At the DFT-HSE06 level, CPN₃ (space group R3̄c, No. 167) shows a calculated least direct gap of 1.94 eV, a density of 4.14 g/cm³ and an energy above competing phases of 432 meV/atom.